Task: estimate the MS-PBEl result for AgAl6 (I4/mmm).
Answer: N(E) within ~0.4 eV of EF 0.332 states/eV per atom

Task: estimate the SevenNet-l3i5 (machine-learned potential) result for the (110) surface of α-ZrSi (Pnma) (5.0 Å film).
Answer: specific surface energy 1.87 J/m^2

Task: estimate the r2SCAN meta-GGA result for Sb substituting for Sn (3-fold site) in Sn2Ge2STe3 (R3m) (1 in 8).
Answer: a-axis length 4.256 angstrom, c-axis lattice parameter 43.83 angstrom, average distance from the dopant site to its 3 nearest neighbors 2.592 angstrom and ΔV_atom/V_atom -0.232 %

Task: estimate the r2SCAN meta-GGA result for the (10-10) trigonal Ni3Sr2 surface (P-3m1, trigonal) (10.5 Å film) (remark: doubtful: the cells may be in different spin or electronic states, so their differences needn't come from the stated change).
Answer: specific surface energy 1.17 J/m^2

Task: estimate the r2SCAN+SOC result for Au2InAlTe4 (I-42m).
Answer: E_form -0.30 eV atom⁻¹

Task: estimate the r2SCAN+SOC result for the (100) tetragonal InPt2Ti2 surface (P4/mbm, tetragonal) (3.7 Å film).
Answer: specific surface energy 1.86 J/m^2

Q: What does DFT (PBEsol) give for Zr_Sc (site 1 of 3) in rhombohedral Sc2S3 (scandium sesquisulfide) (R-3, rhombohedral) (1 in 12) (remark: doubtful)?
A: The net spin magnetization integrated over the cell is 0.116 μB and the maximum site-projected spin moment is 0.021 μB.

Task: estimate the r2SCAN+D3(BJ) result for a two-dimensional structure of rhombohedral TaSe2H (R3m, rhombohedral) (1 layer).
Answer: electron affinity (EA) 3.64 eV

Q: What does r2SCAN meta-GGA give for Ge_Si^0 in monoclinic GeSiC3 (Cm, monoclinic) (50-atom cell, from the pure elements)?
A: The formation enthalpy is 1.44 eV.

Q: What does r2SCAN meta-GGA give for Zr substituting for Hf in Hf4InSn (P4/mcc) (1 in 16)?
A: The N(E) within ~0.4 eV of EF is 0.675 states/eV per atom.

Task: estimate the HISS result for the (001) surface of Ni2AlP (P21/c) (7.8 Å film).
Answer: theoretical band gap Eg 0.00 eV

Q: What does DFT-LDA give for InGaSeTe (P3m1)?
A: The theoretical band gap Eg is 0.24 eV.

Task: estimate the HSE06 hybrid DFT result for a (001) film of ZrGe3 (about 10 Å thick, with Hf for the outermost Zr).
Answer: theoretical band gap Eg 0.00 eV

Task: estimate the optB88-vdW result for trigonal NiAl8MoTa2 (P3m1, trigonal) (remark: doubtful: it includes the strain energy of another functional's geometry).
Answer: E_form -0.23 eV atom⁻¹

Task: estimate the HSE06 hybrid DFT result for the (010) monoclinic Ni4La3Si2 surface (C2/m, monoclinic) (4.0 Å film).
Answer: theoretical band gap Eg 0.00 eV

Task: estimate the r2SCAN+SOC result for the (001) orthorhombic Ti2HfSb surface (Cmcm, orthorhombic) (5.9 Å film).
Answer: N(E) within ~0.2 eV of EF 1.344 states/eV per atom

Q: What does r2SCAN meta-GGA give for the (0001) surface of SmOF (R-3m) (12.8 Å film) (remark: doubtful: the cells may be in different spin or electronic states, so their differences needn't come from the stated change)?
A: The N(E) within ~0.2 eV of EF is 0.908 states/eV per atom.

Task: estimate the HSEsol+SOC result for monoclinic Sn2In3Ag2 (C2/m, monoclinic).
Answer: theoretical band gap Eg 0.00 eV

Task: estimate the r2SCAN+D3(BJ) result for O_i^0 in trigonal Sn2Ti2ZrS10 (P3m1, trigonal) (45-atom cell).
Answer: maximum change in position of a host atom 0.889 angstrom

Q: What does MACE-MPA-0 (machine-learned potential) give for Vac_As^0 (site 3 of 4) in monoclinic AlGa6As4Sb3 (Cm, monoclinic) (42-atom cell, from the pure elements)?
A: The formation enthalpy is 2.77 eV.

Q: What does r2SCAN+rVV10 give for Sb substituting for Se in SrSeO3 (Pnma) (25% Sb) (remark: doubtful)?
A: The net spin magnetization integrated over the cell is 0.200 μB and the maximum site-projected spin moment is 0.039 μB.

Q: What does HSE06 hybrid DFT give for C_O (3-fold site) in monoclinic GdTaO4 (gadolinium orthotantalate) (P2/c, monoclinic) (12.5% C) (remark: doubtful)?
A: The theoretical maximum bandgap in the neighbourhood of the Fermi energy is 2.090 eV.

Q: What does mBEEF give for tetragonal Nb2TaZr (P4/mmm, tetragonal) (remark: doubtful: it includes the strain energy of another functional's geometry)?
A: The E_form is 0.07 eV atom⁻¹.

Q: What does optPBE-vdW give for SbFeO2F2 (C2/c)?
A: The maximum site-projected spin moment is 3.956 μB.